Formula; Symmetry; System; Method; Remark; Result; expt.
tetragonal GaZn₂Nb; P4/mmm; -; PBEsol; -; elastic Debye temperature 441.0 K; -
NaIrTe2; R3m; -; PBEsol; doubtful: two programs disagree under PBEsol; energy of formation -0.38 eV per atom; -
SiC; I212121; +1% biaxial strain in the (001) plane, other dimensions held; PBEsol; -; calculated band gap 0.00 eV; unstrained SiC (2H): band gap = 3.33 eV (low temperature)
Sn2S3Te; P3m1; -; r²SCAN+rVV10; without LO-TO splitting; top optical phonon 332 cm⁻¹; -